When a free-standing (001) film of 6 cation layers cut from polar orthorhombic (Pca21) ZrO2 (polar axis c, 1×2 cell, with 2 × (OH⁻ added on the positive face and H⁺ added on the negative face), doped with 1 Al for Zr and 1 F for O per 53 Å² cell, dopants in the outermost cation layer at the polarization's positive face) is calculated with PBEsol on r2SCAN+rVV10 geometries (remark: the same calculation in r2SCAN+rVV10 missed its lab check; includes a rearrangement of a face with the dopants in the middle), the segregation energy E_seg relative to the slab centre (negative = favourable) is -0.799 eV per Al.